[r2SCAN+U] LiFeSi2O6 (C2/c): elastic constant (C44) = 78.5 GPa, elastic constant (C55) = 71.5 GPa, elastic constant (C66) = 69.7 GPa, elastic constant (C15) = 26.3 GPa, elastic constant (C25) = 9.2 GPa, elastic constant (C35) = -7.3 GPa
[r2SCAN meta-GGA] Ru₆Zr₅Hf (Immm, orthorhombic): elastic constant (C44) = 71.7 GPa, elastic constant (C55) = 131 GPa, elastic constant (C66) = 71.9 GPa